Compound	Space group	Case	Theory	Remark	Result
β-Si3N4	-	boron interstitial migration, q=-1	RPA+ on r2SCAN's orbitals	this method missed its lab check	migration energy barrier in the [0 0 1] direction 0.96 eV
rhombohedral Eu2Mn5Al12	R-3m	Sn as a dilute alloying solute	r²SCAN	it replaces Mn; with a chemical potential of -0.49 eV for the replaced atom	solution energy relative to the elemental solute 0.32 eV
triclinic In4Sn3O12	P1	antimony on the tin site, site 1a at 0.4 0.69 0.86, in the growth that favours it most	r2SCAN with HSE06 band edges	further charges may be stable; Its formation energy is below zero at every Fermi level, so either the crystal takes up this defect in bulk, or a competing phase that would limit it isn't listed	energy of defect formation with the Fermi level at the gap centre -2.09 eV
monoclinic Zn3(AsO4)2	P21/c	arsenic self-interstitial	DD-RSH-CAM	further charges may be stable	transition level ε(+3/+1) measured from the VBM 4.56 eV; transition level ε(+3/+1) measured down from the CBM 2.17 eV; transition level ε(+1/0) measured from the VBM 6.68 eV; transition level ε(+1/0) measured down from the CBM 0.05 eV
(010) monoclinic KOH·4H2O surface	P21/c	H-terminated, with H and O beneath	r2SCAN+rVV10	-	surface relaxation Δz of the outer H atoms (relative to the slab center, outward positive) 0.06 Å
Ta4Rh5Sb5	I-4	(312) surface, ending in RhSb over Ta4Rh3Sb4, from the bulk band edges	r²SCAN	-	ionisation energy 4.83 eV
(0001) hexagonal Zr5AlSb3 surface	P63/mcm	terminated by half a layer of Zr2Al, with Zr3Sb3 beneath	r²SCAN	-	vacuum work function 3.47 eV
L10 MnPd	P4/mmm	(100) surface, ending in Mn over Pd	r²SCAN	-	vacuum work function 2.98 eV
tetragonal GeO2	-	vacancy–vacancy defect pair (V_Ge–V_O)	r²SCAN	the host may rearrange around v_Ge–v_O(+1); v_Ge–v_O can rearrange into a lower defect	transition level ε(+1/-1) measured from the VBM 0.23 eV
B-Nb2O5	-	niobium self-interstitial	HSE	further charges may be stable	transition level ε(+5/+4) measured from the VBM 3.11 eV; transition level ε(+5/+4) measured down from the CBM 0.99 eV; transition level ε(+4/+3) measured from the VBM 3.15 eV; transition level ε(+4/+3) measured down from the CBM 0.95 eV; transition level ε(+3/+2) measured from the VBM 3.24 eV; transition level ε(+3/+2) measured down from the CBM 0.86 eV
monoclinic SiS2	P21/c	fluorine on the sulfur site, site 4e at 0.25 0.14 0.49	r2SCAN+rVV10 with HSE06 band edges	-	PL FWHM (300 K, hole capture, initial charge 0) 0.59 eV
(10-10) hexagonal La3MgAlS7 surface	P63	S-terminated, with S and La beneath	r²SCAN	-	energy of occupied surface states above the valence band maximum 0.41 eV; mean in-plane tensile surface stress 0.9 N/m